Calculations on Ta transport along the Σ5 (001) twist grain boundary in fcc Rh with PBEsol (remark: the same calculation in r2SCAN missed its lab check) yield an activation energy for migration of the Ta–vacancy pair on Rh sites along [310] of 0.74 eV and an activation energy for migration of the Ta–vacancy pair on Rh sites along [1̄30] of 0.74 eV.